DFT results

Within HISS, interstitial oxygen close to the interface of m-HfO<sub>2</sub>(001) with amorphous SiO<sub>2</sub> (0.3 Å into the monoclinic HfO2 from interface 2, bonded to 2 Si at charge +2, bonded to 2 Si at charge -2) (remark: one site in one model; the defect moves or rebonds away from this site; its depth differs with its charge; the same calculation in HSE06 missed its lab check) is found to have an E<sub>t</sub> − E<sub>V</sub> (+2/+1, m-HfO<sub>2</sub>) of 1.59 eV and an E<sub>t</sub> − E<sub>V</sub> (+1/0, m-HfO<sub>2</sub>) of 1.98 eV.